DFT results

## reaction Ru(EtCp)(dmpd)(g) + 29/2 O2(g) → Ru(s) + 14 CO2(g) + 9 H2(g) + H2O(g), dmpd: 2,4-dimethylpentadienyl
ωB97M(2) with measured sublimation enthalpies results
remark: the same calculation in ωB97M-V missed its lab check
298 K reaction enthalpy: -59.40 eV

## HfO2/SiO2 on (001) Si0.5Ge0.5 coherently strained to silicon, interstitial H (charge +1; 8.1 Å into the Si0.5Ge0.5 from the Si0.5Ge0.5/SiO2 interface at the channel's lower face; nearest its centre are H at 0.0 Å, Si at 1.6 Å and Ge at 1.7 Å) in a stack
PBEsol on HSE06 geometries results
remark: atoms' shifts narrowly missed their lab check; one small model of the interface; the alloy is an ordered stand-in; includes a wider rearrangement of the stack; atoms move off their sites
change in initial-state Ge 2p binding energy caused by the defect at one atom 4.2 Å from its centre: 0.21 eV

## CaTiO3 perovskite with 2 Bi on Ca sites and 1 calcium vacancy per 8 f.u., lowest arrangement found, stress-free, space group Pm, pseudocubic axes a ≤ b ≤ c, single domain at 0 K and fixed strain
DFT (LDA) results
remark: the same calculation in r2SCAN+rVV10 missed its lab check; the perovskite cell's tilts and polarity may come from its cation order; the cell is polar, so this may be a frozen ferroelectric's response; r2SCAN+rVV10 overestimates undoped CaTiO3's permittivity
smallest principal component of the static permittivity tensor: 114
intermediate principal value of the static permittivity tensor: 140
ε_static (largest eigenvalue): 152

## antipolar o-HfO2 (Pbca) with 9.38% of cation sites occupied by Sc and 9.38% by V, stress-free, one quasi-random Hf26Sc3V3O64 cell
r2SCAN+rVV10 results
remark: not checked against measurements
shortest lattice parameter of the pseudocubic cell: 4.950 Å
length of the middle pseudocubic axis: 5.021 Å
longest pseudocubic lattice parameter: 5.186 Å

## Re (P6_3/mmc), freestanding (10-11) thin film (t = 2.95 nm), 28 atomic layers, both faces Re-terminated and cut 0.35 Å above the next layer
RPBE on rescaled r2SCAN geometries results
remark: this method missed its lab check on elements' work functions
workfunction ϕ: 4.79 eV

## Al–O bond cleavage in AlCl2(H2O)-OAl(OH)2(H2O) (a cluster model of Al2O3) by HF together with H3O⁺ in aqueous solution, 3 further explicit waters, etchant at 1 mol/L, its parts already together, a path on which the metal first binds the new group
PBE0-D3(BJ)/SMD//B3LYP-D4 results
remark: this method missed its lab check; the change with temperature is unreliable; the metal has fewer neighbors than in many solids, so may react far more easily than its film; the metal may hold too few waters; ωB97M-V's barriers on metals are below measured ones; forms with a further bridge, which can be much lower, were left out
lg(k/s⁻¹) per bond from Eyring theory at 80 °C and c(preassociated etchant) = 1 mol/L: 7.2

## O-covered Ir(111) (0.25 ML, fcc sites, 2×2), Cl atom (bonded to W; Cl-W 2.30 Å) of intact adsorbed WOCl4, coverage 0.98 per nm²
PBEsol ΔSCF on r2SCAN+rVV10 geometries results
remark: its lab check passed, but had no case like this; partly dissociated, with a bond stretched by over 18%; at best metastable, as a reacted form is lower; a bond of the surface opens
E_B(Cl 2p3/2) (E_F = 0, calibrated to one experimental line): 197.75 eV

## amorphous gallium-zinc oxide (1:2 Ga:Zn), O atom (bonded to 1 Ga and 2 Zn; 3.54 Å from the defect) at interstitial H (charge -1; as a hydroxyl; nearest metals Ga at 2.4 Å, Ga at 2.6 Å, Zn at 2.6 Å, Zn at 2.8 Å and Zn at 3.0 Å)
LAK on r2SCAN geometries results
remark: such values missed their lab check; a learned potential made the glass; metals trap two of the electrons, and in HSE06 such forms are almost never as stable as charge +1
¹⁷O QCC (C_Q): 4.07 MHz

## As1 B1 (F-43m), Ge substituting for As at the B core of a 30° Shockley partial, Burgers vector 1/6⟨112⟩, line along ⟨110⟩, glide plane (111), core structure: glide set, with its core atoms paired along the line, one defect per 13.5 Å of line
DFT-r2SCAN results
remark: this method missed its lab check in Si; includes the potential of a charged line, which depends on the cell
binding energy to the dislocation (positive = attractive) at a Fermi level 0.11 eV above the VBM: 0.05 eV
binding energy to the dislocation (positive = attractive) at a Fermi level 0.7 eV above the VBM: -0.05 eV

## amorphous indium gallium zinc oxide with an atomic ratio of In:Ga:Zn = 2:1:1, Ga atom (neighbours O at 1.84, 1.92, 1.92 and 2.13 Å; H at 1.70 Å; nearest metal Zn at 3.08 Å; 1.69 Å from the defect) at an O vacancy holding one H (charge 0; as H on metal; the missing O was bonded to 1 In, 1 Ga and 1 Zn; nearest metals Ga at 1.7 Å, Zn at 1.9 Å, In at 2.5 Å, In at 3.7 Å and In at 3.9 Å)
DFT-r2SCAN results
remark: not checked against measurements; a learned potential made the glass; it may ionize in a larger cell; this method's Ga and In couplings were 30 to 70% too small in two measured radicals; the isotropic part lacks core polarization; this form is never the stable one in HSE06
a_iso for ⁶⁹Ga: 259 MHz
principal value of A(⁶⁹Ga) with the smallest magnitude: 246 MHz
⁶⁹Ga hyperfine principal value (intermediate in magnitude): 247 MHz
principal value of A(⁶⁹Ga) with the largest magnitude: 283 MHz

## (101) surface of α-cristobalite SiO2 with 4.9 Q³ silanols per nm², reaction O-Sn(OMe)3* + H2O → O-Sn(OH)(OMe)2* + MeOH (co-reactant's ligand exchange; following O-H* + Sn(OMe)4 → O-Sn(OMe)3* + MeOH; the grafted Sn is bonded to one O and one OH of the surface), 1.63 nm² cell
r2SCAN+rVV10 results
Sn–O interatomic distance for the new bond in the product structure: 1.96 Å

## Au/Ti(0001) (single adatom, 3% biaxial compression)
DFT-PBEsol results
remark: the program warned about an electronic state; the clean slab's structure differs between functionals
adatom–Ti bond length (shortest) at the most stable site: 2.58 Å
adsorption height at the most stable site, measured from the clean surface's topmost atom: 1.54 Å
absolute Hirshfeld spin moment of the adatom at its most stable site: 0.00 μ_B